Calculated properties

crystal  system  functional  remark  result
amorphous In-Zn mixed oxide with a molar In-to-Zn ratio of 1:3  Zn atom (bonded to 4 O; 3.66 Å from the defect) (the lower in coupling of 2 such) at interstitial H (charge +1; as a hydroxyl; nearest metals Zn at 2.3 Å, Zn at 2.4 Å, Zn at 2.5 Å, Zn at 2.8 Å and In at 3.3 Å)  HSE06 on r2SCAN geometries  such values missed their lab check; a learned potential made the glass; includes a lasting rearrangement of the glass  electric quadrupole interaction constant C_Q(⁶⁷Zn) -28.2 MHz
amorphous Ga-Zn mixed oxide with a molar Ga-to-Zn ratio of 1:2  Zn atom (with a share of the trapped electrons; neighbours O at 1.94, 2.11 and 2.26 Å; nearest metal Zn at 2.37 Å; 3.62 Å from the defect) at interstitial H (charge -1; as a hydroxyl; nearest metals Ga at 2.3 Å, Zn at 2.4 Å, Ga at 2.6 Å, Ga at 2.7 Å and Zn at 2.8 Å)  LAK on r2SCAN geometries  such values missed their lab check; a learned potential made the glass; it may ionize in a larger cell; metals trap two of the electrons, and in HSE06 such forms are almost never as stable as charge +1  electric quadrupole interaction constant C_Q(⁶⁷Zn) -21.2 MHz; ηQ 0.66
amorphous oxide with a metal composition of In:Ga:Zn = 1:3:6  Zn atom (bonded to 4 O; to 5 O without the defect; 3.51 Å from the defect) at an O vacancy with one H 4.2 Å away (charge -1; as H on metal; the missing O was bonded to 1 Ga and 3 Zn; the metals nearest to the vacant site are Zn at 1.4 Å, Zn at 1.4 Å, Zn at 1.6 Å, Zn at 3.4 Å and Zn at 3.4 Å)  r²SCAN  such values missed their lab check; a learned potential made the glass; metals trap two of the electrons, and in HSE06 such forms are almost never as stable as charge +1  electric quadrupole interaction constant C_Q(⁶⁷Zn) -26.4 MHz; ηQ 0.70
amorphous oxide with a metal composition of In:Ga:Zn = 2:1:3  Zn atom (bonded to 4 O; to 5 O without the defect; 2.45 Å from the defect) at an O vacancy holding two H (charge +2; as one H on metal and a hydroxyl; the missing O was bonded to 3 In and 1 Zn; nearest metals In at 2.1 Å, In at 2.1 Å, Zn at 2.5 Å, In at 2.6 Å and Zn at 3.2 Å)  r²SCAN  such values missed their lab check; a learned potential made the glass  electric quadrupole interaction constant C_Q(⁶⁷Zn) 19.0 MHz; ηQ 0.25
amorphous In-Zn mixed oxide with a molar In-to-Zn ratio of 1:1  Zn atom (bonded to 4 O; 3.48 Å from the defect) at an O vacancy with one H 2.2 Å away (charge -1; as H on metal; the missing O was bonded to 2 In and 1 Zn; the metals nearest to the vacant site are In at 1.6 Å, In at 1.8 Å, Zn at 2.3 Å, In at 3.2 Å and In at 3.3 Å)  HSE06 on r2SCAN geometries  such values missed their lab check; a learned potential made the glass; the structure isn't a minimum in HSE06; it may ionize in a larger cell; metals trap two of the electrons, and in HSE06 such forms are almost never as stable as charge +1  electric quadrupole interaction constant C_Q(⁶⁷Zn) -24.1 MHz
amorphous oxide with a metal composition of In:Ga:Zn = 1:2:1  Zn atom (bonded to 4 O; 2.76 Å from the defect) at an O vacancy holding one H (charge +1; as H on metal; the missing O was bonded to 1 In and 2 Ga; nearest metals Ga at 1.9 Å, In at 2.1 Å, Ga at 2.4 Å, Zn at 2.8 Å and In at 3.6 Å)  LAK on r2SCAN geometries  such values missed their lab check; a learned potential made the glass  electric quadrupole interaction constant C_Q(⁶⁷Zn) 14.8 MHz
amorphous In-Zn mixed oxide with a molar In-to-Zn ratio of 2:1  Zn atom (bonded to 4 O; 3.61 Å from the defect) (the higher in coupling of 2 such) at an O vacancy (charge 0; the missing O was bonded to 1 In and 3 Zn; nearest metals Zn at 1.9 Å, In at 2.2 Å, Zn at 2.3 Å, Zn at 2.3 Å and In at 3.3 Å)  r²SCAN  such values missed their lab check; a learned potential made the glass; includes a lasting rearrangement of the glass  electric quadrupole interaction constant C_Q(⁶⁷Zn) 17.0 MHz; ηQ 0.80
amorphous In-Zn mixed oxide with a molar In-to-Zn ratio of 1:5  Zn atom (bonded to 3 O and 1 H; to 4 O without the defect; 1.86 Å from the defect) at an O vacancy holding two H (charge 0; as two H on metals; the missing O was bonded to 4 Zn; nearest metals Zn at 1.7 Å, Zn at 2.0 Å, Zn at 2.1 Å, Zn at 2.6 Å and In at 3.1 Å)  LAK on r2SCAN geometries  such values missed their lab check; a learned potential made the glass  electric quadrupole interaction constant C_Q(⁶⁷Zn) 30.7 MHz
amorphous Ga-Zn oxide (Ga:Zn = 5:1)  Zn atom (bonded to 5 O; 3.89 Å from the defect) at an O vacancy (charge +2; the missing O was bonded to 3 Ga; nearest metals Ga at 1.9 Å, Ga at 2.6 Å, Ga at 2.8 Å, Ga at 3.0 Å and Ga at 3.0 Å)  HSE06 on r2SCAN geometries  such values missed their lab check; a learned potential made the glass; includes a lasting rearrangement of the glass  electric quadrupole interaction constant C_Q(⁶⁷Zn) 30.3 MHz
amorphous Ga-Zn mixed oxide with a molar Ga-to-Zn ratio of 2:1  Zn atom (bonded to 4 O; 3.44 Å from the defect) at an O vacancy holding one H (charge -1; as H on metal; the missing O was bonded to 3 Ga; nearest metals Ga at 1.5 Å, Ga at 2.0 Å, Zn at 2.7 Å, Ga at 2.8 Å and Zn at 3.4 Å)  r²SCAN  such values missed their lab check; a learned potential made the glass; metals trap two of the electrons  electric quadrupole interaction constant C_Q(⁶⁷Zn) -28.9 MHz; ηQ 0.80
amorphous Ga-Zn mixed oxide with a molar Ga-to-Zn ratio of 1:5  Zn atom (neighbours O at 1.89, 1.94 and 2.07 Å; H at 1.66 Å; nearest metal Zn at 2.73 Å; 1.66 Å from the defect) at an O vacancy holding one H (charge +1; as H on metal; the missing O was bonded to 4 Zn; nearest metals Zn at 1.9 Å, Zn at 2.0 Å, Zn at 2.0 Å, Zn at 2.4 Å and Zn at 3.1 Å)  LAK on r2SCAN geometries  such values missed their lab check; a learned potential made the glass  electric quadrupole interaction constant C_Q(⁶⁷Zn) 22.1 MHz; ηQ 0.82
amorphous InGaZnO4 (cooled at 270 K/ps)  Zn atom (bonded to 4 O; 3.00 Å from the defect) at an O vacancy holding one H (charge -1; as H on metal; the missing O was bonded to 1 In, 1 Ga and 2 Zn; nearest metals Ga at 1.7 Å, Zn at 1.9 Å, In at 2.1 Å, Zn at 2.2 Å and Zn at 3.4 Å)  HSE06 on r2SCAN geometries  such values missed their lab check; a learned potential made the glass; metals trap two of the electrons, and in HSE06 such forms are almost never as stable as charge +1  electric quadrupole interaction constant C_Q(⁶⁷Zn) 25.5 MHz
amorphous oxide with a metal composition of In:Ga:Zn = 5:1:6  Zn atom (bonded to 4 O at 1.90 to 2.08 Å), quenched structure 7, no defects  r²SCAN  such values missed their lab check; a learned potential made the glass  electric quadrupole interaction constant C_Q(⁶⁷Zn) -23.6 MHz; ηQ 0.58
amorphous In-Ga-Zn oxide (In:Ga:Zn = 1:4:1)  Zn atom (bonded to 4 O; 3.45 Å from the defect) at an O vacancy (charge 0; the missing O was bonded to 1 In, 1 Ga and 1 Zn; nearest metals In at 2.3 Å, Zn at 2.3 Å, Ga at 2.6 Å, Ga at 2.6 Å and Zn at 3.2 Å)  HSE06 on r2SCAN geometries  such values missed their lab check; a learned potential made the glass; it may ionize in a larger cell; includes a lasting rearrangement of the glass  electric quadrupole interaction constant C_Q(⁶⁷Zn) -5.4 MHz
amorphous Ga-Zn oxide (Ga:Zn = 1:1)  Zn atom (bonded to 4 O; 2.40 Å from the defect) at an O vacancy holding two H (charge +2; as one H on metal and a hydroxyl; the missing O was bonded to 2 Ga and 1 Zn; nearest metals Ga at 1.7 Å, Ga at 1.9 Å, Zn at 2.3 Å, Zn at 2.7 Å and Ga at 3.4 Å)  r²SCAN  such values missed their lab check; a learned potential made the glass  electric quadrupole interaction constant C_Q(⁶⁷Zn) 18.2 MHz; ηQ 0.82
amorphous oxide with a metal composition of In:Ga:Zn = 2:1:1  Zn atom (bonded to 4 O at 1.89 to 2.29 Å), quenched structure 8, no defects  r²SCAN  such values missed their lab check; a learned potential made the glass  electric quadrupole interaction constant C_Q(⁶⁷Zn) -31.1 MHz; ηQ 0.84